First-principles data

We ran HSE06+D3(BJ) on BiSb3SeTe5 (Pm) and found that its E_form is -0.19 eV per atom.